Compound	System	Functional	Remark	Result
dissociation of adsorbed CH2CH2OH into adsorbed CH2CHOH and H on Ir(111)	-	RPBE//rev-vdW-DF2	not checked against measurements	reaction energy (each species adsorbed separately) -0.06 eV
acac* + HCOOH* → Hacac* + HCOO* on Rh(211)	Hacac: acetylacetone (enol), acac: acetylacetonate	rev-vdW-DF2	not checked against measurements	reaction energy (each species adsorbed separately) -0.58 eV
conversion of adsorbed CH3C(O)NCH2 and adsorbed oxygen into adsorbed CH3C(O)NCH and adsorbed OH on Cu(111)	-	r2SCAN+rVV10//rev-vdW-DF2	not checked against measurements	reaction energy (each species adsorbed separately) 0.16 eV
chlorine-covered silicon (001) 2×1 surface	reaction SiH3(g) + Cl* → SiH3Cl(g) (abstraction by a radical) at a surface Ge atom next to Si, 2.36 nm² cell	HSE06-D3(BJ)//r2SCAN+rVV10	not checked against measurements	reaction energy (from the separated reactants to the separated products) -1.00 eV; reaction energy (from the separated reactants to the adsorbed products, before desorption) -1.34 eV; desorption energy of the gaseous product 0.34 eV
splitting of CH2CNC* into co-products CH2C* and CN* on the (0001) face of cobalt	-	r2SCAN+rVV10//rev-vdW-DF2	not checked against measurements	reaction energy (each species adsorbed separately) -1.02 eV
bare Ru(0001) surface	reaction SiMe2(NMe2)2 → C6H17N2Si* + H* (by C-H scission; SiMe2(NMe2)2 = bis(dimethylamino)dimethylsilane), 1.01 nm² cell	rev-vdW-DF2//r2SCAN+rVV10	not checked against measurements	reaction energy (from the separated reactants to the adsorbed products, with the surface annealed) -2.23 eV
otherwise clean Si(001)-2×1, strained by −3.0% in its plane	reaction SiH2Cl* → SiH2* + Cl* (decomposition of an adsorbed fragment; the group's Cl moves to a surface Si atom that is three or more bonds from its site, and its Si atom bonds to a surface Si atom that is two bonds from its site) at the two atoms of one dimer (Si-SiH2Cl and Si-Cl), 2.22 nm² cell	rev-vdW-DF2//r2SCAN+rVV10	not checked against measurements	reaction energy (to the product, at the best site found) -0.76 eV
CuCl_ads → Cu_ads + Cl_ads on θ-CuAl2(001), Al-terminated	-	rev-vdW-DF2	this method puts whole depositions too far uphill; the surface itself rearranges	reaction energy (each species adsorbed separately) 0.01 eV
amorphous InGaZnO4 with 6.9 OH per nm²	reaction O-H* + MoO2Cl2 → O-MoOCl2(OH)*, 1.16 nm² cell	rev-vdW-DF2//r2SCAN+rVV10	not checked against measurements; one patch of a glass that a learned potential made; the slab has a lower form	reaction energy (from the separated reactants to the adsorbed products, with the surface annealed) -1.31 eV
amorphous Al2O3 surface bearing 7.2 OH groups per nm²	reaction [C5H7O2]* + Mo(cht)(CO)3 → [C5H7O2]Mo(cht)(CO)2* + CO (Mo(cht)(CO)3 = tricarbonyl(cycloheptatriene)molybdenum) at a full inhibitor layer of acetylacetone (enol) (bound by Hacac + OH* → C5H7O2* + H2O; 3.6 per nm²), 1.11 nm² cell	ωB97M-V//r2SCAN+rVV10	not checked against measurements; one patch of a glass that a learned potential made; the slab has a lower form	reaction energy (from the separated reactants to the adsorbed products) 0.56 eV
TiCl3(ads) → TiCl2(ads) + Cl(ads) on TiSi2(111) (C54 phase, Si termination, Si precoverage 13.2 nm⁻²)	1.36 nm² cell	RPBE//rev-vdW-DF2	this method puts whole depositions too far uphill; the surface itself rearranges; an adsorbed state may be short-lived; the search may have missed a lower arrangement of the layer	reaction energy (each species adsorbed separately) -0.03 eV
cleavage of hydrogen from surface-bound CH3NH, with CH3N and H both staying adsorbed, on CoSi2(111) terminated by silicon	-	RPBE//rev-vdW-DF2	not checked against measurements	reaction energy (each species adsorbed separately) 0.74 eV